MgO, Au replacing Mg, charge state +1, 2 unpaired electrons; PBEsol; shortest Au–O distance around Au (×6) 2.17 angstrom; stretching force constant between gold and each of its 6 nearest oxygen atoms 7.1 eV/Å²